- amorphous 1:1:2 indium-gallium-zinc oxide, In atom (neighbours O at 2.02, 2.03, 2.09 and 2.13 Å; nearest metal Zn at 3.19 Å; 5.48 Å from the defect) at an O vacancy with one H 3.4 Å away (charge 0; as H on metal; the missing O was bonded to 1 Ga and 3 Zn; the metals nearest to the vacant site are Zn at 1.8 Å, Ga at 1.8 Å, Zn at 2.9 Å, Zn at 3.4 Å and Zn at 3.4 Å): r²SCAN (remark: not checked against measurements; a learned potential made the glass; this method's Ga and In couplings were 30 to 70% too small in two measured radicals; the isotropic part lacks core polarization; this form is never the stable one in HSE06) isotropic hyperfine parameter a for In-115 44.4 MHz, weakest principal hyperfine coupling to the indium-115 nucleus 42.6 MHz, ¹¹⁵In hyperfine coupling tensor principal component (intermediate in magnitude) 42.9 MHz, ¹¹⁵In hyperfine interaction along the principal axis of strongest coupling 47.9 MHz
- amorphous 1:3:2 indium-gallium-zinc oxide, In atom (neighbours O at 2.02, 2.15, 2.15 and 2.61 Å; nearest metal Ga at 2.94 Å; 2.02 Å from the defect) with the most spin in its sphere at an O vacancy with one H 2.4 Å away (charge 0; as H on metal; the missing O was bonded to 2 In, 1 Ga and 1 Zn; the metals nearest to the vacant site are In at 2.0 Å, In at 2.1 Å, Ga at 2.2 Å, Zn at 2.5 Å and Zn at 3.6 Å): HSE06 on r2SCAN geometries (remark: not checked against measurements; a learned potential made the glass; this method's Ga and In couplings were 30 to 70% too small in two measured radicals; the isotropic part lacks core polarization; this form is never the stable one in HSE06) isotropic hyperfine parameter a for In-115 4662 MHz, weakest principal hyperfine coupling to the indium-115 nucleus 4567 MHz, ¹¹⁵In hyperfine coupling tensor principal component (intermediate in magnitude) 4571 MHz, ¹¹⁵In hyperfine interaction along the principal axis of strongest coupling 4848 MHz
- a-InGaZnO4 (cooling rate 3 K/ps), In atom (neighbours O at 2.04, 2.07, 2.09, 2.11 and 2.34 Å; nearest metal Zn at 3.04 Å; 3.65 Å from the defect) at an O vacancy holding one H (charge 0; as H on metal; the missing O was bonded to 1 In and 2 Ga; nearest metals Ga at 1.8 Å, Ga at 2.2 Å, In at 2.4 Å, In at 3.2 Å and In at 3.7 Å): r²SCAN (remark: not checked against measurements; a learned potential made the glass; it may ionize in a larger cell; this method's Ga and In couplings were 30 to 70% too small in two measured radicals; the isotropic part lacks core polarization; this form is never the stable one in HSE06) isotropic hyperfine parameter a for In-115 190 MHz, weakest principal hyperfine coupling to the indium-115 nucleus 187 MHz, ¹¹⁵In hyperfine coupling tensor principal component (intermediate in magnitude) 188 MHz, ¹¹⁵In hyperfine interaction along the principal axis of strongest coupling 194 MHz
- amorphous In-Ga oxide (In:Ga = 1:2), In atom (neighbours O at 2.10, 2.11, 2.12, 2.13, 2.21 and 2.40 Å; nearest metal Ga at 3.13 Å; 4.81 Å from the defect) at an O vacancy (charge +1; the missing O was bonded to 1 In and 2 Ga; nearest metals Ga at 1.6 Å, In at 1.8 Å, Ga at 2.6 Å, Ga at 3.3 Å and In at 3.4 Å): LAK on r2SCAN geometries (remark: not checked against measurements; a learned potential made the glass; the isotropic part lacks core polarization; this form is never the stable one in HSE06) isotropic hyperfine parameter a for In-115 56.0 MHz, weakest principal hyperfine coupling to the indium-115 nucleus 52.7 MHz, ¹¹⁵In hyperfine coupling tensor principal component (intermediate in magnitude) 53.0 MHz, ¹¹⁵In hyperfine interaction along the principal axis of strongest coupling 62.3 MHz